DFT results

cubic HoMg(100)/cubic Y3Al5O12(100) stack
functional: r²SCAN+rVV10
shortest distance across: 2.10 Å
interface dipole: 0.46 eV